Computed values

Calculations on dissociative ionization of gas-phase NbF4 by electron impact to give NbF3⁺ + F + 2e⁻ with B2GP-PLYP-D3(BJ)//ωB97X-D3(BJ) (remark: not checked against measurements) yield a thermochemical threshold energy at 0 K of 13.99 eV.
With CCSD(T)//ωB97X-D3(BJ), we obtain for the gas-phase dissociative electron attachment e⁻ + SnMeCl3 → SnMeCl2 + Cl⁻ (remark: not checked against measurements) a thermochemical threshold energy at 0 K of 0.29 eV.
Calculations on the gas-phase dissociative ionization e⁻ + S2F10 → SF5⁺ + SF5 + 2 e⁻ (parent molecule: disulfur decafluoride) with ωB97M-V//ωB97X-D3(BJ) (remark: not checked against measurements) yield a thermochemical threshold energy at 0 K of 11.23 eV.
With B2GP-PLYP-D3(BJ)//ωB97X-D3(BJ), we obtain for the gas-phase ion-pair formation e⁻ + ZnCl(dmp) → ZnCl⁻ + dmp⁺ (rearranged) + e⁻ (dmp: 3-dimethylaminopropyl) (remark: not checked against measurements) a thermochemical threshold energy at 0 K of 6.39 eV.
Calculations on the gas-phase dissociative electron attachment e⁻ + ZnMe(iBu) → ZnMe + iBu⁻ with PBE0-D3(BJ)//ωB97X-D3(BJ) (remark: not checked against measurements) yield a thermochemical threshold energy at 0 K of 2.92 eV.
With r²SCAN-D4//ωB97X-D3(BJ), we obtain for the gas-phase dissociative ionization e⁻ + CH2SiMe3 → SiMe3 + CH2⁺ + 2 e⁻ (parent molecule: trimethylsilylmethyl radical) (remark: not checked against measurements) a thermochemical threshold energy at 0 K of 14.74 eV.
Calculations on the gas-phase ion-pair formation e⁻ + SiF(NH2)2 → Si(NH2)2⁺ + F⁻ + e⁻ with r²SCAN-D4//ωB97X-D3(BJ) (remark: not checked against measurements) yield a thermochemical threshold energy at 0 K of 9.47 eV.
With r²SCAN-D4//ωB97X-D3(BJ), we obtain for the gas-phase ion-pair formation e⁻ + MnMe(CO)2 → Mn(CO)2⁺ + CH3⁻ + e⁻ (remark: not checked against measurements) a thermochemical threshold energy at 0 K of 8.90 eV.